Simulation summary

formula  system  functional  remark  thermochemical threshold Eth(0 K) [eV]
the gas-phase dissociative ionization e⁻ + Fe(CO)3(N2) → Fe(CO)3⁺ + N2 + 2 e⁻  -  CCSD(T)//ωB97X-D3(BJ)  not checked against measurements; some of this molecule's thresholds have a large triples correction; spin-contaminated  7.97
gas-phase dissociative electron attachment e⁻ + Co(CO)(NO)(PMe3) → Co(CO)(PMe3) + NO⁻  -  PBE0-D3(BJ)//ωB97X-D3(BJ)  not checked against measurements  1.82
the gas-phase dissociative electron attachment e⁻ + LaCl3(NMe3) → LaCl2(NMe3) + Cl⁻  -  PBE0-D3(BJ)//ωB97X-D3(BJ)  not checked against measurements  2.06
gas-phase dissociative ionization e⁻ + BMe2(CH2Ph) → BMe(CH2Ph)⁺ (rearranged) + CH3 + 2 e⁻  -  r²SCAN-D4//ωB97X-D3(BJ)  not checked against measurements  9.76
gas-phase ion-pair formation e⁻ + CoCp(CO)(NMe3) → CoCp(NMe3)⁻ (as loosely held pieces) + CO⁺ + e⁻  -  B2GP-PLYP-D3(BJ)//ωB97X-D3(BJ)  not checked against measurements; a ground state's spin is unsure; spin-contaminated  15.21
the gas-phase ion-pair formation e⁻ + YCp2H → YCpH⁺ + Cp⁻ + e⁻  -  B2GP-PLYP-D3(BJ)//ωB97X-D3(BJ)  not checked against measurements  8.34
gas-phase dissociative ionization e⁻ + MoF5(hmds) → MoF5⁺ + hmds + 2 e⁻  hmds: bis(trimethylsilyl)amido  PBE0-D3(BJ)//ωB97X-D3(BJ)  not checked against measurements  12.43
gas-phase dissociative ionization e⁻ + Si(OMe)3(dmp) → Si(OMe)3⁺ + dmp + 2 e⁻  dmp: 3-dimethylaminopropyl  PBE0-D3(BJ)//ωB97X-D3(BJ)  not checked against measurements  10.01
gas-phase dissociative ionization e⁻ + AsMe2(OtBu) → AsMe(OtBu) + CH3⁺ + 2 e⁻  -  ωB97M-V//ωB97X-D3(BJ)  not checked against measurements  12.42
TaCl3Br + Cl⁻ channel of DEA to gaseous TaCl4Br  -  CCSD(T)//ωB97X-D3(BJ)  not checked against measurements  0.05
gas-phase ion-pair formation e⁻ + Hf(NHtBu)(OMe)3 → Hf(OMe)3⁻ + NHtBu⁺ (rearranged) + e⁻  -  B2GP-PLYP-D3(BJ)//ωB97X-D3(BJ)  not checked against measurements  8.93
gas-phase ion-pair formation e⁻ + GaH2(NMe2) → GaH2⁻ + NMe2⁺ (rearranged) + e⁻  -  B2GP-PLYP-D3(BJ)//ωB97X-D3(BJ)  not checked against measurements  8.18
gas-phase ion-pair formation e⁻ + MoO2(NMe2) → MoO2⁻ + NMe2⁺ (rearranged) + e⁻  -  B2GP-PLYP-D3(BJ)//ωB97X-D3(BJ)  not checked against measurements  7.87
gas-phase dissociative electron attachment e⁻ + Pd(OH)(dmap) → Pd(dmap)⁻ (rearranged) + OH  dmap: 1-dimethylamino-2-propoxo  PBE0-D3(BJ)//ωB97X-D3(BJ)  not checked against measurements  2.14
gas-phase dissociative electron attachment e⁻ + Hf(NHtBu)(OMe)3 → Hf(OMe)3⁻ + NHtBu  -  B2GP-PLYP-D3(BJ)//ωB97X-D3(BJ)  not checked against measurements  4.01
gas-phase ion-pair formation e⁻ + Ta(OEt)2 → Ta(OEt)⁺ + OEt⁻ + e⁻  -  CCSD(T)//ωB97X-D3(BJ)  not checked against measurements; a ground state's spin is unsure  10.36
the gas-phase dissociative ionization e⁻ + CoCp(C2Me2)(CO) → CoCp(CO)⁺ + MeC≡CMe + 2 e⁻  C2Me2: 2-butyne  r²SCAN-D4//ωB97X-D3(BJ)  not checked against measurements; the double hybrid and the other functionals disagree; a ground state's spin is unsure  8.89
gas-phase dissociative ionization e⁻ + ZnCpMe → ZnMe⁺ + Cp + 2 e⁻  -  CCSD(T)//ωB97X-D3(BJ)  not checked against measurements  10.63
gas-phase ion-pair formation e⁻ + PMe2(OSiMe3) → PMe2⁺ + OSiMe3⁻ + e⁻  -  CCSD(T)//ωB97X-D3(BJ)  not checked against measurements  9.26
gas-phase dissociative ionization e⁻ + HfBr(NMe2)2 → HfBr(NMe2) + NMe2⁺ (rearranged) + 2 e⁻  -  ωB97M-V//ωB97X-D3(BJ)  not checked against measurements; the spin-orbit correction may lower a closed shell slightly too much  9.58
the gas-phase dissociative ionization e⁻ + MoCpH(CO) → MoCp(CO) + H⁺ + 2 e⁻  -  CCSD(T)//ωB97X-D3(BJ)  not checked against measurements; some of this molecule's thresholds have a large triples correction; a ground state's spin is unsure  16.38
gas-phase dissociative ionization e⁻ + Ir(NMe2)3 → Ir(NMe2)2 + NMe2⁺ (rearranged) + 2 e⁻  -  PBE0-D3(BJ)//ωB97X-D3(BJ)  not checked against measurements  8.84
the gas-phase dissociative electron attachment e⁻ + Sn(NMe2)2 → Sn(NMe2) + NMe2⁻  -  CCSD(T)//ωB97X-D3(BJ)  not checked against measurements  2.11
the gas-phase dissociative ionization e⁻ + TeH(NHtBu) → Te(NHtBu)⁺ + H + 2 e⁻  -  B2GP-PLYP-D3(BJ)//ωB97X-D3(BJ)  not checked against measurements; a ground state's spin is unsure  9.86
gas-phase dissociative electron attachment e⁻ + V(O)Et3 → V(O)Et2⁻ (rearranged) + C2H5  -  B2GP-PLYP-D3(BJ)//ωB97X-D3(BJ)  not checked against measurements  1.49
the gas-phase dissociative ionization e⁻ + CrO2(NEtMe)2 → CrO2(NEtMe) + NEtMe⁺ (rearranged) + 2 e⁻  -  r²SCAN-D4//ωB97X-D3(BJ)  not checked against measurements; the double hybrid and the other functionals disagree  7.91
gas-phase dissociative electron attachment e⁻ + CoCp(vtms) → Co(vtms) + Cp⁻  vtms: vinyltrimethylsilane  B2GP-PLYP-D3(BJ)//ωB97X-D3(BJ)  not checked against measurements; spin-contaminated; a ground state's spin is unsure  2.44
the gas-phase dissociative ionization e⁻ + GeCl2(OiPr) → GeCl2 + OiPr⁺ (rearranged) + 2 e⁻  -  CCSD(T)//ωB97X-D3(BJ)  not checked against measurements  7.54
process Fe(OAc)3(g) + e⁻ → Fe(OAc)2(g) + OAc⁺(g, rearranged) + 2e⁻  -  PBE0-D3(BJ)//ωB97X-D3(BJ)  not checked against measurements  10.64
gas-phase dissociative ionization e⁻ + TeMe(NEt2) → TeMe + NEt2⁺ (rearranged) + 2 e⁻  -  PBE0-D3(BJ)//ωB97X-D3(BJ)  not checked against measurements  6.76
gas-phase dissociative ionization e⁻ + TaCl3(NMe2) → TaCl3⁺ + NMe2 + 2 e⁻  -  CCSD(T)//ωB97X-D3(BJ)  not checked against measurements  11.41
gas-phase dissociative electron attachment e⁻ + Co(NH2)(cod) → Co(cod) + NH2⁻  cod: 1,5-cyclooctadiene  B2GP-PLYP-D3(BJ)//ωB97X-D3(BJ)  not checked against measurements; spin-contaminated  2.53